Computed values

DFT (r2SCAN) gives Rb$_{3}$TaH$_{8}$ in C2/c, monoclinic a mean Bader basin volume (Rb) of 28.7 Å³, a mean Bader basin volume (Ta) of 12.5 Å³ and a mean Bader basin volume (H) of 11.6 Å³.
DFT (r2SCAN) gives Cu2Ga2TeSe3 in C2 a volume of 23 Å³ per atom.
r2SCAN+rVV10 shifted to the HSE06 gap gives BaCu$_{2}$Te$_{2}$ in I4/mmm, tetragonal a calculated onset above band gap of 0.13 eV, an onset of direct absorption at 10 per μm of 2.04 eV, a direct absorption at 589 nm of 12 per μm and an efficiency of an ideal solar cell 0.5 μm thick by direct absorption of 23.0 %.
DFT (r2SCAN) predicts that Ag$_{4}$Se$_{2}$S in C2/m, monoclinic has a wavelength (dip in reflectance) of 410 nm and a reflectance (dip in reflectance) of 29 %.
DFT (r2SCAN) predicts that KFeHfS$_{3}$ in P2$_{1}$/m, monoclinic has a field gradient Vzz (Hf) of 4.80 ×10²¹ V/m², a field gradient's asymmetry (Hf) of 0.61, a quadrupole coupling size (Hf) of 391 MHz and a highest NQR line (Hf) of 80.6 MHz.
DFT (r2SCAN) predicts that Sc$_{2}$O$_{2}$Se in P$\bar{3}$m1, trigonal has a gap slope with pressure of 10.0 meV/GPa, a calculated gap slope with log volume of -1.38 eV, a calculated least direct gap slope with log volume of -1.93 eV and a hydrostatic bulk modulus of 137 GPa.
hybrid DFT (HSE06) gives Zn4As2P in Fd-3m a calculated band gap of 0.0 eV.
DFT (r2SCAN) gives Y$_{2}$Ni$_{2}$In$_{3}$ in C2/m, monoclinic an elastic constant (C44) of 63.6 GPa, an elastic constant (C55) of 40.0 GPa, an elastic constant (C66) of 39.1 GPa, an elastic constant (C15) of 2.1 GPa, an elastic constant (C25) of 0.5 GPa and an elastic constant (C35) of 10.7 GPa.
r2SCAN+U predicts that CaMg$_{2}$VF$_{8}$ in Cmmm, orthorhombic has a quadrupole coupling size (Mg) of 6.04 MHz, a highest NQR line (Mg) of 1.75 MHz, a field gradient Vzz (V) of -0.50 ×10²¹ V/m², a field gradient's asymmetry (V) of 0.99, a quadrupole coupling size (V) of 0.625 MHz and a highest NQR line (V) of 0.120 MHz.
r2SCAN+U predicts that MgMn3O(PO4)3 in P21/m has a volume of 11 Å³ per atom.
DFT (r2SCAN) gives Hf$_{4}$C$_{2}$AsP in P$\bar{6}$m2, hexagonal a mean Bader charge (Hf) of 1.88 e, a mean Bader charge (C) of -2.21 e, a mean Bader charge (As) of -1.49 e and a mean Bader charge (P) of -1.63 e.
r2SCAN+rVV10 predicts that C5H4ClIN4O in P21/c has an electrons per atom (filled shells, C 2p) of 2.3, a band centre from the valence band top (filled shells, C 2p) of -5.89 eV, an electrons per atom (filled shells, H 1s) of 0.5, a band centre from the valence band top (filled shells, H 1s) of -7.40 eV, an electrons per atom (filled shells, O 2p) of 5.0 and a band centre from the valence band top (filled shells, O 2p) of -4.15 eV.